* a-Si36.36N18.18O45.45, fluorine interstitial (F_i), averaged over sites, E_F = E_VBM, relative to F2 molecules: HSE (remark: this method failed its lab check in oxides; a learned potential made the glass; HSE06 spreads holes too much in silica) formation energy (charge -1) -0.04 eV
* amorphous GeO2, Cl on O's site, mean over sites, Fermi level at the valence band's top, against Cl2 molecules and O2 molecules: r²SCAN (remark: the same calculation in HSE06 failed its lab check; a learned potential made the glass) formation energy (charge +1) -0.14 eV, formation energy (charge 0) 2.86 eV, formation energy (charge -1) 5.67 eV
* a-In40O60, phosphorus-on-indium substitution (P_In), mean over sites, Fermi level at the valence band's top, against black P and tetragonal In: r²SCAN (remark: the same calculation in HSE06 failed its lab check; a learned potential made the glass) formation energy (charge +2) -4.78 eV
* amorphous indium-gallium-zinc-oxygen (14.3 at.% In, 14.3 at.% Ga, 14.3 at.% Zn and 57.1 at.% O), Sn atom occupying an In site, mean over sites, Fermi level at the valence band's top, against grey Sn and tetragonal In: r²SCAN (remark: the same calculation in HSE06 failed its lab check; a learned potential made the glass; only 2 of 6 sites gave a value) formation energy (charge 0) 1.32 eV
* a-Si40N40O20, tellurium-on-silicon substitution (Te_Si), average over substitution sites, Fermi energy at E_v, relative to trigonal tellurium and elemental silicon: r²SCAN (remark: the same calculation in HSE06 failed its lab check in oxides; a learned potential made the glass) formation energy (charge +2) 6.84 eV, formation energy (charge +1) 6.11 eV, formation energy (charge 0) 5.96 eV, formation energy (charge -1) 8.36 eV
* amorphous Zr2Al2O7, interstitial Li, mean over sites, Fermi level at the valence band's top, against bcc Li: r²SCAN (remark: the same calculation in HSE06 failed its lab check; a learned potential made the glass) formation energy (charge +1) -3.81 eV, formation energy (charge 0) -0.12 eV
* a-Zr16.67Si16.67O66.67, oxygen vacancy (V_O), averaged over sites, E_F = E_VBM, relative to O2 molecules: r²SCAN (remark: the same calculation in HSE06 failed its lab check; a learned potential made the glass) formation energy (charge +2) -1.09 eV, formation energy (charge +1) 2.36 eV, formation energy (charge 0) 5.33 eV, formation energy (charge -1) 9.55 eV, formation energy (charge -2) 13.82 eV
* amorphous La2O3, Mn on La's site, mean over sites, Fermi level at the valence band's top, against δ-Mn and double hcp La: r²SCAN (remark: the same calculation in HSE06 failed its lab check; a learned potential made the glass) formation energy (charge +2) 2.29 eV, formation energy (charge +1) 2.78 eV, formation energy (charge 0) 4.06 eV, formation energy (charge -1) 6.31 eV
* amorphous Y2O3, F on O's site, mean over sites, Fermi level at the valence band's top, against F2 molecules and O2 molecules: HSE (remark: this method failed its lab check; a learned potential made the glass; the carrier often lies away from the defect) formation energy (charge 0) 0.62 eV, formation energy (charge -1) 5.32 eV
* a-Al50N50, yttrium-on-aluminum substitution (Y_Al), averaged over sites, E_F = E_VBM, μ_Y from hcp Y and μ_Al from fcc Al: r²SCAN (remark: the same calculation in HSE06 failed its lab check in oxides; a learned potential made the glass) formation energy (charge +1) 0.58 eV, formation energy (charge 0) 0.69 eV, formation energy (charge -1) 3.36 eV
* a-Ga40O60, chlorine-on-oxygen substitution (Cl_O), avg. over sites, E_F = 0 at the VBM, Cl2 and O2 molecule references: r²SCAN (remark: the same calculation in HSE06 failed its lab check; a learned potential made the glass; only 2 of 6 sites gave a value) formation energy (charge 0) 4.38 eV
* a-Si33.33O66.67, arsenic-on-oxygen substitution (As_O), average over sites, Fermi level at the valence band maximum, references black arsenic and molecular O2: r²SCAN (remark: the same calculation in HSE06 failed its lab check; a learned potential made the glass) formation energy (charge +1) 4.78 eV, formation energy (charge 0) 6.55 eV, formation energy (charge -1) 10.74 eV
* a-Hf18.18Si18.18N18.18O45.45, selenium-on-silicon substitution (Se_Si), average over substitution sites, Fermi energy at E_v, relative to trigonal selenium and elemental silicon: r²SCAN (remark: the same calculation in HSE06 failed its lab check in oxides; a learned potential made the glass) formation energy (charge +2) 6.57 eV, formation energy (charge +1) 6.89 eV, formation energy (charge 0) 7.11 eV, formation energy (charge -1) 8.68 eV
* a-Ti33.33O66.67, gallium-on-titanium substitution (Ga_Ti), mean over sites, Fermi level at the valence band's top, against α-Ga and ω-Ti: r²SCAN (remark: the same calculation in HSE06 failed its lab check; a learned potential made the glass) formation energy (charge 0) 5.80 eV, formation energy (charge -1) 6.29 eV, formation energy (charge -2) 9.21 eV, formation energy (charge -3) 12.29 eV
* a-W25O75, fluorine-on-oxygen substitution (F_O), avg. over sites, E_F = 0 at the VBM, F2 and O2 molecule references: HSE (remark: this method failed its lab check; a learned potential made the glass) formation energy (charge +1) -3.73 eV, formation energy (charge 0) -0.28 eV
* amorphous HfAl2O5, interstitial Na, mean over sites, Fermi level at the valence band's top, against bcc Na: r²SCAN (remark: the same calculation in HSE06 failed its lab check; a learned potential made the glass) formation energy (charge +1) -3.08 eV, formation energy (charge 0) 1.20 eV